ScIn2N3 [P-3m1] was studied in r2SCAN meta-GGA, where its unit cell dimension a equals 3.269 Å, its lattice parameter c equals 7.909 Å, its D_calc equals 7.184 g/cc, its mean nearest-neighbour distance equals 2.291 Å and its shortest interatomic distance d_min equals 2.260 Å.
A substitutional cadmium impurity at the silver site in Al3Zn4AgBa2 [No. 115] (1/4 substitution) was studied in r2SCAN meta-GGA, where its unit cell dimension a equals 4.642 Å, its lattice parameter c equals 10.61 Å, its average distance from the dopant site to its 4 nearest neighbors equals 2.711 Å and its per-atom volume change ΔV/V0 equals 0.426 %.